| Compound | Symmetry | System | Theory | Remark | Result |
|---|---|---|---|---|---|
| ZnSiO3 | C2/m | -2.25% uniaxial strain along [010], other dimensions held | PET-OMat-S (machine-learned potential) | - | energy relative to the unstrained cell 5.669 meV/atom; uniaxial stress, positive in tension -8.370 GPa |
| B4HfMg | Pmmm | - | GGA-PBEsol | - | formation energy -0.57 eV/atom |
| Al4Ru3Ti7 | P4mm | - | DFT-LDA | doubtful: it includes the strain energy of another functional's geometry | formation energy -0.47 eV/atom |
| VMnFe4 | P63mc | - | SevenNet-0 (machine-learned potential) | - | elastic constant C44 41.70 GPa; Poisson's ratio (Hill average) 0.326; longitudinal speed of sound in a polycrystal 5.529 km/s; transverse speed of sound in a polycrystal 2.809 km/s; elastic Debye temperature 412.5 K |
| ordered Sn0.2Si0.8C | R3m | biaxial ε∥ = +1.5%, (0001) plane | LAK | - | volume 11.9 Å³/atom |
| Ga7P3Sb4 | Imm2 | in the In7P3Sb4 lattice | r²SCAN | - | theoretical band gap 0.00 eV |
| TaNbW2O8 | Pm | +2% uniaxial strain along [001] | GGA-PBEsol | - | volume 11.3 Å³/atom |
| BrNZn2 | - | two-dimensional (2D) nanosheet, in the Zn2NCl lattice | PW91 | doubtful | ionization energy 4.12 eV |